When Fe2MoAl [Fm-3m] is calculated with r²SCAN, the root-mean-square Fermi speed ⟨v_F²⟩^(1/2) is 4.11 10⁵ m/s, the plasma frequency for light polarized along a is 4.21 eV, the plasma frequency along the b axis is 4.21 eV and the Drude plasma frequency for E ∥ c is 4.21 eV.
We ran r²SCAN on CeCoSi [P4/nmm] and found that its root-mean-square Fermi speed ⟨v_F²⟩^(1/2) is 2.71 10⁵ m/s, its plasma frequency for light polarized along a is 3.29 eV, its plasma frequency along the b axis is 3.29 eV and its Drude plasma frequency for E ∥ c is 2.28 eV.
When the Nd-U-Ni compound NdU$_{2}$Ni$_{9}$ [R$\bar{3}$m] is calculated with r²SCAN, the root-mean-square Fermi speed ⟨v_F²⟩^(1/2) is 1.39 10⁵ m/s, the plasma frequency for light polarized along a is 1.55 eV, the plasma frequency along the b axis is 1.55 eV and the Drude plasma frequency for E ∥ c is 1.84 eV.
When Ni5Al3 [Cmmm] is calculated with r²SCAN, the root-mean-square Fermi speed ⟨v_F²⟩^(1/2) is 3.92 10⁵ m/s, the plasma frequency for light polarized along a is 4.52 eV, the plasma frequency along the b axis is 3.38 eV and the Drude plasma frequency for E ∥ c is 4.25 eV.
We ran r²SCAN on the Mn-Ir compound MnIr$_{3}$ [P6$_{3}$/mmc] and found that its root-mean-square Fermi speed ⟨v_F²⟩^(1/2) is 2.33 10⁵ m/s, its plasma frequency for light polarized along a is 2.74 eV, its plasma frequency along the b axis is 2.74 eV and its Drude plasma frequency for E ∥ c is 3.75 eV.
We ran r²SCAN on the Ta-Mn-Ir compound TaMnIr$_{2}$ [P4/mmm] and found that its root-mean-square Fermi speed ⟨v_F²⟩^(1/2) is 4.36 10⁵ m/s, its plasma frequency for light polarized along a is 3.53 eV, its plasma frequency along the b axis is 3.53 eV and its Drude plasma frequency for E ∥ c is 5.15 eV.
When Zr2CuAl5 [I4/mmm] is calculated with r²SCAN, the root-mean-square Fermi speed ⟨v_F²⟩^(1/2) is 6.69 10⁵ m/s, the plasma frequency for light polarized along a is 4.31 eV, the plasma frequency along the b axis is 4.31 eV and the Drude plasma frequency for E ∥ c is 4.69 eV.
When triclinic Mn$_{4}$Al$_{11}$ is calculated with r²SCAN, the root-mean-square Fermi speed ⟨v_F²⟩^(1/2) is 3.28 10⁵ m/s, the plasma frequency for light polarized along a is 2.29 eV, the plasma frequency along the b axis is 2.89 eV and the Drude plasma frequency for E ∥ c is 2.30 eV.
When G-phase Mg$_{6}$Ni$_{16}$Si$_{7}$ is calculated with r²SCAN, the root-mean-square Fermi speed ⟨v_F²⟩^(1/2) is 2.05 10⁵ m/s, the plasma frequency for light polarized along a is 2.37 eV, the plasma frequency along the b axis is 2.37 eV and the Drude plasma frequency for E ∥ c is 2.37 eV.
We ran r²SCAN on the Lu-Ir-Al compound Lu$_{2}$Ir$_{3}$Al [P6$_{3}$/mmc] and found that its root-mean-square Fermi speed ⟨v_F²⟩^(1/2) is 3.62 10⁵ m/s, its plasma frequency for light polarized along a is 2.68 eV, its plasma frequency along the b axis is 2.68 eV and its Drude plasma frequency for E ∥ c is 3.24 eV.
When La2Cu7Al3 [P2/m] is calculated with r²SCAN, the root-mean-square Fermi speed ⟨v_F²⟩^(1/2) is 5.24 10⁵ m/s, the plasma frequency for light polarized along a is 3.91 eV, the plasma frequency along the b axis is 4.64 eV and the Drude plasma frequency for E ∥ c is 4.52 eV.